Calculated properties

compound & space group & functional & remark & electron band mass [m₀] \\
\hline
SnZnSe2 & R3m & PBE+D3(BJ) & doubtful & 0.16 \\
B$_6$N$_3$AsP$_2$ & #157 & GGA-PBE & doubtful & 0.49 \\
RbCsH$_4$P$_2$O$_8$ & #6 & AM05 & - & 0.48 \\
Li6CdCl8 & Fm-3m & r²SCAN & - & 0.50 \\
MoW$_2$S$_3$Se$_3$ & #8 & PBE+D3(BJ) & doubtful & 0.60 \\
NbTaAl$_2$O$_8$ & #8 & RPBE & - & 1.48 \\
MoTiLi$_2$O$_6$ & #146 & GGA-PBEsol & doubtful & 1.39 \\
SiGe2S6 & C2 & GGA-PBE & - & 0.53 \\
Ga$_3$InSbP$_3$ & #160 & GGA-PBE & doubtful: the gap is so narrow that the bands may be inverted & 0.06 \\
GaAlScInO$_6$ & #146 & GGA-PBE & - & 0.33 \\
Sn4SeSO6 & R3m, rhombohedral & r²SCAN & - & 0.29 \\
Pb$_3$BaS$_4$O$_{12}$ & #6 & GGA-PBEsol & doubtful & 1.06 \\
NbCu$_3$Se$_2$S$_2$ & #35 & GGA-PBE & doubtful & 1.16 \\
Li3PSe4 & I-42m & TPSS & - & 1.09 \\
Li9Sb2As & Cmcm & AM05 & - & 0.28 \\
Mg$_3$CdSeS$_3$ & #25 & GGA-PBEsol & - & 0.22 \\